First-principles data

Q: What does PBEsol give for TiTaNb2W4 [C2/m]?
A: The density of states N(E) averaged over approximately EF ± 0.2 eV is 0.974 states/eV per atom.

Q: What does PBEsol give for Ru₂AgCu₃ [Amm2, no. 38] (+3% uniaxial strain along [001], other dimensions held)?
A: The density of states N(E) averaged over approximately EF ± 0.2 eV is 1.149 states/eV per atom, the E(ε) − E(0) is 8.718 meV/atom and the σ_uniaxial (tensile > 0) is 6.607 GPa.

Q: What does PBEsol give for NaLaSi₂O₆ [P4/mmm, no. 123] (remark: without LO-TO splitting)?
A: The highest phonon wavenumber at q = 0 (without LO–TO splitting) is 946 cm^-1.

Q: What does r2SCAN give for InB₃N₃Sb [Cm, no. 8]?
A: The average volume per atom is 16 Å³ per atom.